First-principles data

Q: What does PBEsol give for YAuF₆ in R-3?
A: The calculated band gap is 0.00 eV.

Q: What does PBEsol give for Na2TlBiIBr5 in P1?
A: The orientationally averaged electronic relative permittivity εr,∞ is 4.377 and the mean long-wavelength refractive index is 2.092.